Simulation summary

compound & system & theory & remark & result \\
\hline
single-silanol-terminated (101) surface of α-cristobalite SiO₂ with a hydroxyl density of 4.9 nm⁻² & etch step (*O)SiF3 + H2(g) → *OH + SiHF3(g) (H2 breaking the last Si-O back bond; once the site has reacted with 2 HF), periodic slab with a lateral area of 1.63 nm² & r²SCAN+rVV10 & - & calculated gap of the thin slab with its surface states (before the step) 6.63 eV; calculated gap of the thin slab with its surface states (at the transition state) 6.64 eV; calculated gap of the thin slab with its surface states (after the step, with any gaseous product gone) 6.71 eV \\
Si(111), with one Br on each top Si atom & etch step (*Si)3SiBr + H2O(g) → (*Si)2SiBr(OH) + *SiH (H2O breaking the Si-Si back bond), 1.15 nm² cell & HSE06-D3(BJ)//r²SCAN+rVV10 & its k-points omit Γ, so the gap may be too wide & calculated gap of the thin slab with its surface states (before the step) 1.71 eV; highest occupied level of the slab (before the step, relative to vacuum) -6.01 eV; lowest unoccupied level of the slab (before the step, relative to vacuum) -4.29 eV; calculated gap of the thin slab with its surface states (at the transition state) 1.35 eV; calculated gap of the thin slab with its surface states (with the products adsorbed) 1.84 eV \\
β-Si₃N₄(0001) with 6.0 × 10¹⁴ NH₂/cm² and 6.0 × 10¹⁴ NH/cm² & etch step (*N)2(*NH)TiF + HF(g) + H2O(g) → (*N)2TiF2···*NH2 + H2O(g) (HF adding across the Ti-N back bond (to *NH), with H2O as the proton's relay; Ti in place of the reacting Si atom), periodic slab with a lateral area of 1.50 nm² & HSE06-D3(BJ)//r²SCAN+rVV10 & - & calculated gap of the thin slab with its surface states (before the step) 4.07 eV; highest occupied level of the slab (before the step, relative to vacuum) -5.10 eV; lowest unoccupied level of the slab (before the step, relative to vacuum) -1.03 eV; calculated gap of the thin slab with its surface states (after the step, with any gaseous product gone) 3.66 eV; highest occupied level of the slab (after the step, with any gaseous product gone, relative to vacuum) -5.25 eV; lowest unoccupied level of the slab (after the step, with any gaseous product gone, relative to vacuum) -1.59 eV \\